Calculated properties

Calculations on rhombohedral NbLiO3 in R3c, no. 161 with SCAN yield a theoretical smallest direct gap of 3.905 eV. When NbLiO3 (R3c) is measured, the smallest direct gap is 3.8 eV (single crystal, optical absorption).
With hybrid DFT (HSE06), we obtain for a sheet of Pt2SnTe6 a theoretical smallest direct gap of 1.192 eV.
With HSE06@PBE, we obtain for BeCdF4 in Cmmm, no. 65 a theoretical smallest direct gap of 6.620 eV.
With PBE0@PBE, we obtain for Al2Ga5InN8 in I-4m2, no. 119 (+1% isotropic strain within the (001) plane) a theoretical smallest direct gap of 3.497 eV.